* RhCo₃Al₄ [P4/mmm]: BEEF-vdW density of states within about 0.4 eV of the Fermi level 0.478 states/eV per atom
* Na₂CdSTe (112̄0) [P3m1], film 9.1 angstroms in thickness: LDA ionization energy 4.8 eV
* Ta2NbWC3 [R3m], neutral W-on-Ta antisite (3-fold site), 28-atom cell: PBEsol density of states within about 0.4 eV of the Fermi level 0.375 states/eV per atom
* In₃Ga₂AsSb₄ [Cm]: MACE-MPA-0+D3(BJ) (machine-learned potential) formation energy -0.1 eV/atom
* PtNi₅Al₆ [P4/mmm], neutral Ni vacancy (VNi) (site 3 of 3), relative to the pure elements, supercell of 48 atoms: vdW-DF2 (remark: doubtful: it includes the strain energy of another functional's geometry) formation energy 0.7 eV
* Ga₇Te₁₀ [R32], Mn on the Ga site (MnGa) (site 1 of 3), on 1 of 14 sublattice sites: LDA (remark: doubtful: the moment doesn't fit the electron count, so bands are partly filled on this k-mesh) net spin moment of the cell 4.111 μB, largest spin moment on one atom 3.866 μB
* PbSnS₂ [P3m1], neutral S vacancy (VS) (next to 3 Pb), relative to the pure elements, supercell of 36 atoms: PET-MAD-S 1.6 (machine-learned potential) (remark: doubtful: it includes the strain energy of another functional's geometry) formation energy 2.5 eV
* LiNbO3-type magnesium metatitanate, W on the Ti site (WTi), on 1 of 8 sublattice sites: r2SCAN reflectance at 589 nm 13.13 %, refractive index at 589 nm 2.137, extinction coefficient at 589 nm 0.000, refractive index at 193 nm 1.923, extinction coefficient at 193 nm 0.716